Within HSE06, Ba6P2O (P2_1/c, No. 14) is found to have a theoretical band-gap energy of 0.00 eV.
Zr2MnNi9 (P4/mmm) was studied in r2SCAN+SOC, where its net spin magnetization equals 0.44 T.
Within r2SCAN, Li2PdF4 (P2_1/c, No. 14) is found to have a Li–F nearest-neighbor distance of 1.95 angstrom and a Pd–F nearest-neighbor distance of 1.98 angstrom.
Within r2SCAN, SrSi7N10 (Pc, No. 7) is found to have an electric field gradient (EFG) V_zz at strontium nuclei of -5.25 ×10²¹ V/m², a η of the EFG at Sr of 0.37, an absolute value of eQV_zz/h at the strontium nucleus of 38.7 MHz and a highest nuclear quadrupole resonance frequency of strontium of 6.38 MHz.
Within r2SCAN, Ag5ZnSn (P4/mmm, No. 123) is found to have a N(E_F) of 0.33 per eV per atom.
Within r2SCAN, MgAg2Ga (P4/mmm, No. 123) is found to have a plasma frequency ω_p of 7.58 eV, a Fermi-surface rms average of v_F of 12.5 ×10⁵ m/s, a figure of merit ρ_0λ of 11.0 ×10⁻¹⁶ Ω m², a lowest plasma frequency ω_p of 6.62 eV, a maximum plasma frequency of 8.02 eV and a resistivity–mean free path product along the best axis of 10.1 ×10⁻¹⁶ Ω m².
Within r2SCAN+rVV10 shifted to the HSE06 gap, InGaHfCl6 (P312, No. 149) is found to have a static refractive index n(0) of 1.98, an optical permittivity ε_opt of 3.91, a real refractive index (589 nm) of 2.07, a long-wavelength birefringence of 0.089, an optical birefringence at 589 nm of 0.116 and an Abbe number (ν_d) of 14.
Within r2SCAN+U+rVV10, C5H12MnN2O9 (P-1, No. 2) is found to have a B_0 of 25 GPa.
Within r2SCAN, Pt3GeBi2 (Cmcm, No. 63) is found to have a Pt 5d PDOS at E_F (states/eV/Pt atom) of 0.26, a Ge 4s PDOS at E_F (states/eV/Ge atom) of 0.093, a Ge 4p PDOS at E_F (states/eV/Ge atom) of 0.25, a Bi 6s PDOS at E_F (states/eV/Bi atom) of 0.050 and a Bi 6p PDOS at E_F (states/eV/Bi atom) of 0.39.
Sc4Co3Ga16 (P4/mmm, No. 123) was studied in r2SCAN, where its plasma frequency ω_p equals 2.68 eV, its Fermi-surface rms average of v_F equals 5.13 ×10⁵ m/s, its figure of merit ρ_0λ equals 37.7 ×10⁻¹⁶ Ω m², its lowest plasma frequency ω_p equals 1.51 eV, its maximum plasma frequency equals 3.11 eV and its resistivity–mean free path product along the best axis equals 29.2 ×10⁻¹⁶ Ω m².
La2Pd4Ga3Sn (P-4m2, No. 115) was studied in r2SCAN, where its unscreened plasma energy of the conduction electrons equals 4.26 eV, its unscreened plasma energy (minimum over polarisation directions) equals 2.97 eV, its ħω of the lowest plasmon equals 12.29 eV, its −ε′/ε″ (633 nm) equals 0.85, its solar absorptance of an opaque sample equals 35 % and its VLT (10 nm film) equals 39 %.
Sc8Fe2In (Imm2, No. 44) was studied in r2SCAN, where its heat of formation equals -0.07 eV/atom.
Within r2SCAN, NdNiGa (Pnma) is found to have a real relative permittivity (n² − k²) at 633 nm of 5.0 and an imaginary part of the dielectric constant at a wavelength of 633 nm of 21.
C6H2N6O2 (P2_1/c, No. 14) was studied in r2SCAN+rVV10, where its electron effective mass along b equals 9.0 m_e and its effective electron mass at 4° to the a* axis equals 40 m_e.
Within r2SCAN+rVV10, GaTe (C2/m, No. 12) is found to have a m_e* of 0.29 m_e.
Within r2SCAN, YZnAl (C2/m, No. 12) is found to have a magnetization of 0.056 T and a spin polarization at the Fermi level of 21 %.